First-principles data

RP Sr3Sn2O7, stress-free, space group Cmc21, the ideal Ruddlesden-Popper cell's axes a ≤ b by DFT (PBEsol) (remark: not checked against measurements) → mean bond angle at the anions that join octahedra 157.8 degrees, largest deviation of a cell angle from 90° 0.1 degrees
LaLuO3 in its perovskite form, stress-free, space group Pnma, pseudocubic axes a ≤ b ≤ c by DFT-LDA (remark: not checked against measurements) → mean bond angle at the anions that join octahedra 142.5 degrees, largest deviation of a cell angle from 90° 1.7 degrees
YScO3 in its perovskite form, stress-free, space group Pnma, pseudocubic axes a ≤ b ≤ c by r2SCAN+rVV10 (remark: not checked against measurements) → mean bond angle at the anions that join octahedra 139.7 degrees, largest deviation of a cell angle from 90° 3.1 degrees
RP Ca2HfO4, stress-free, space group Pbca, the ideal Ruddlesden-Popper cell's axes a ≤ b by DFT-LDA (remark: not checked against measurements) → mean bond angle at the anions that join octahedra 146.7 degrees, largest deviation of a cell angle from 90° 1.5 degrees